Simulation summary

Q: What does HSE06 on r2SCAN geometries give for an In atom (neighbours O at 2.13, 2.22, 2.25, 2.26 and 2.31 Å; H at 1.89 Å; nearest metal Zn at 3.15 Å; 1.89 Å from the defect) at interstitial H (charge -1; as H on metal; nearest metals In at 1.9 Å, In at 2.0 Å, In at 2.2 Å, Zn at 2.9 Å and In at 3.5 Å) in a-InGaZnO (In:Ga:Zn = 5:1:6) (remark: such values missed their lab check, which had only other elements; a learned potential made the glass; usually not the lowest form at this charge; includes a lasting rearrangement of the glass)?
A: The quadrupole coupling constant C_Q of ¹¹⁵In is -181 MHz and the electric field gradient asymmetry parameter is 0.13.